harmonic transition-state theory on r2SCAN+rVV10//rev-vdW-DF2 predicts that CHCHCHCHC* → CCHCHCHC* + H* on Rh(111) (remark: the same calculation in rev-vdW-DF2 missed its lab check on barriers; the slab's lower magnetic state isn't used) has a log10 of the rate constant of the forward reaction in s⁻¹ at 200 °C of 11.0, a log10 of the rate constant of the forward reaction in s⁻¹ at 300 °C of 11.5, a log10 of the rate constant of the forward reaction in s⁻¹ at 400 °C of 11.9 and a base-10 logarithm of the per-site reverse rate constant in s⁻¹ at 300 °C and unit coverages of 7.3. harmonic transition-state theory on RPBE//rev-vdW-DF2 gives CH2NCH2* → CH2NCH* + H* on Ir(111) a log10 of the rate constant of the forward reaction in s⁻¹ at 200 °C of 10.2, a log10 of the rate constant of the forward reaction in s⁻¹ at 300 °C of 10.7, a log10 of the rate constant of the forward reaction in s⁻¹ at 400 °C of 11.1 and a base-10 logarithm of the per-site reverse rate constant in s⁻¹ at 300 °C and unit coverages of 6.4. harmonic transition-state theory on r2SCAN+rVV10//rev-vdW-DF2 gives scission of surface-bound CCHC into surface-bound CHC and a carbon adatom on Ru(0001) (remark: the same calculation in rev-vdW-DF2 missed its lab check on barriers) a log10 of the rate constant of the forward reaction in s⁻¹ at 200 °C of 4.7, a log10 of the rate constant of the forward reaction in s⁻¹ at 300 °C of 6.3, a log10 of the rate constant of the forward reaction in s⁻¹ at 400 °C of 7.4 and a base-10 logarithm of the per-site reverse rate constant in s⁻¹ at 300 °C and unit coverages of 1.4. harmonic transition-state theory on rev-vdW-DF2 gives the surface reaction between MoCl5* and AlH2* giving MoCl4* and AlH2Cl* on molybdenum (110) (remark: this method missed its lab check on barriers; only an estimate, as no saddle converged) a log₁₀(k_1/s⁻¹), forward step, per site with θ = 1 for each adsorbed reactant, T = 200 °C of 9.5, a log₁₀(k_1/s⁻¹), forward step, per site with θ = 1 for each adsorbed reactant, T = 300 °C of 10.1, a log₁₀(k_1/s⁻¹), forward step, per site with θ = 1 for each adsorbed reactant, T = 400 °C of 10.4 and a base-10 logarithm of the per-site reverse rate constant in s⁻¹ at 300 °C and unit coverages of 0.2. harmonic transition-state theory on optB88-vdW//rev-vdW-DF2 gives SiI3N(CH3)2* → N(CH3)2* + SiI3* on Si-terminated tetragonal MoSi2(112) (remark: the same calculation in rev-vdW-DF2 missed its lab check on barriers; only an estimate, as no saddle converged; further bonds break past the saddle) a log10 of the rate constant of the forward reaction in s⁻¹ at 200 °C of 8.2, a log10 of the rate constant of the forward reaction in s⁻¹ at 300 °C of 9.2, a log10 of the rate constant of the forward reaction in s⁻¹ at 400 °C of 9.9, a base-10 logarithm of the per-site reverse rate constant in s⁻¹ at 300 °C and unit coverages of -2.6 and a log10 of the reactive sticking coefficient at 300 °C of -0.1. harmonic transition-state theory on rev-vdW-DF2 predicts that the reaction MoCl5* + SiI3* → MoCl4* + SiClI3* on the Si-terminated Mo3Si(110) surface (remark: this method missed its lab check on barriers) has a log₁₀(k_1/s⁻¹), forward step, per site with θ = 1 for each adsorbed reactant, T = 200 °C of 4.4, a log₁₀(k_1/s⁻¹), forward step, per site with θ = 1 for each adsorbed reactant, T = 300 °C of 5.8, a log₁₀(k_1/s⁻¹), forward step, per site with θ = 1 for each adsorbed reactant, T = 400 °C of 6.9 and a base-10 logarithm of the per-site reverse rate constant in s⁻¹ at 300 °C and unit coverages of 4.0. harmonic transition-state theory on RPBE//rev-vdW-DF2 predicts that surface decomposition of AlH3Cl* to AlH2Cl* + H* on the Al termination of Al3Ta(110) has a log10 of the rate constant of the forward reaction in s⁻¹ at 200 °C of 12.1, a log10 of the rate constant of the forward reaction in s⁻¹ at 300 °C of 12.3, a log10 of the rate constant of the forward reaction in s⁻¹ at 400 °C of 12.5 and a base-10 logarithm of the per-site reverse rate constant in s⁻¹ at 300 °C and unit coverages of 12.1. harmonic transition-state theory on optB88-vdW//rev-vdW-DF2 predicts that the elementary step *Ti(NH3)Cl2 → *Ti(HCl)(NH2)Cl on the N/Ti-terminated (100) surface of TiN (remark: the same calculation in rev-vdW-DF2 missed its lab check on barriers) has a log10 of the rate constant of the forward reaction in s⁻¹ at 200 °C of -2.9, a log10 of the rate constant of the forward reaction in s⁻¹ at 300 °C of 0.0, a log10 of the rate constant of the forward reaction in s⁻¹ at 400 °C of 2.0 and a log10 of the reverse rate constant in s⁻¹ at 300 °C of 12.0. harmonic transition-state theory on optB88-vdW//rev-vdW-DF2 predicts that ligand dissociation Ir(CH3C(O)CHC(CH2)O)* → Ir* + CH3C(O)CHC(CH2)O* on the mixed Al/Ir-terminated (110) face of IrAl (remark: the same calculation in rev-vdW-DF2 missed its lab check on barriers; an earlier saddle may be higher; the saddle is mainly another motion than the bond's breaking) has a log10 of the rate constant of the forward reaction in s⁻¹ at 200 °C of 0.2, a log10 of the rate constant of the forward reaction in s⁻¹ at 300 °C of 2.7, a log10 of the rate constant of the forward reaction in s⁻¹ at 400 °C of 4.4 and a base-10 logarithm of the per-site reverse rate constant in s⁻¹ at 300 °C and unit coverages of 2.8. harmonic transition-state theory on RPBE//rev-vdW-DF2 gives the reaction between adsorbed CH and one oxygen adatom giving adsorbed OH and a carbon adatom on the (0001) face of cobalt a log₁₀(k_1/s⁻¹), forward step, per site with θ = 1 for each adsorbed reactant, T = 200 °C of -4.0, a log₁₀(k_1/s⁻¹), forward step, per site with θ = 1 for each adsorbed reactant, T = 300 °C of -1.0, a log₁₀(k_1/s⁻¹), forward step, per site with θ = 1 for each adsorbed reactant, T = 400 °C of 1.2 and a base-10 logarithm of the per-site reverse rate constant in s⁻¹ at 300 °C and unit coverages of 5.0. harmonic transition-state theory on RPBE//rev-vdW-DF2 predicts that the reaction cyclo[CCCHCHCH]* → CCHCHCHC* on Al/Co-terminated CoAl(110) has a log10 of the rate constant of the forward reaction in s⁻¹ at 200 °C of 7.3, a log10 of the rate constant of the forward reaction in s⁻¹ at 300 °C of 8.3, a log10 of the rate constant of the forward reaction in s⁻¹ at 400 °C of 9.0 and a log10 of the reverse rate constant in s⁻¹ at 300 °C of -2.5. harmonic transition-state theory on RPBE//rev-vdW-DF2 predicts that the reaction Ni(CH2CHCH2)(Cp)* → Ni(CH2CHCH)(Cp)* + H* on Al/Ni-terminated NiAl(110) (remark: the reactant is unbound in this method, so this means little) has a log10 of the rate constant of the forward reaction in s⁻¹ at 200 °C of -0.9, a log10 of the rate constant of the forward reaction in s⁻¹ at 300 °C of 1.3 and a log10 of the rate constant of the forward reaction in s⁻¹ at 400 °C of 2.9.